Simulation summary

formula; space group; method; energy of mixing ΔE_mix (reference states: AlP and GaP, both in space group F-43m) [meV atom⁻¹]
ordered Al0.75Ga0.25P; P-43m; MS2; 0.325